Simulation summary

## AgPS (space group Pnma)
r2SCAN+rVV10 results
net spin moment: 0.00 μB per atom

## BaAu5Si2 (space group Pnma)
r2SCAN results
net spin moment: 0.00 μB per atom

## As2Se3 (space group R-3m, rhombohedral)
r2SCAN+D4 results
net spin moment: 0.00 μB per atom

## Ta4TiRa3O15 (space group Pc, monoclinic)
r2SCAN results
net spin moment: 0.00 μB per atom